Simulation summary

r2SCAN predicts that CuThPO [P4/nmm] has a crystallographic density D$_x$ of 9.04 g/cm3, a formation energy with respect to competing phases of -47 meV atom⁻¹ and a DOS at the Fermi level of 0.03 per eV per atom.